DFT results

Calculations on a substitutional Ni impurity (Ni<sub>Si</sub>) in diamond cubic Si (space group Fd-3m) (q = +1, S = 1/2, approximately C_3v symmetry) with PBEsol on HSE06 geometries (remark: sensitive to the k-mesh) yield a net spin magnetization summed over all Ni sites of 0.23 electrons and a net spin magnetization summed over all Si sites of 0.77 electrons.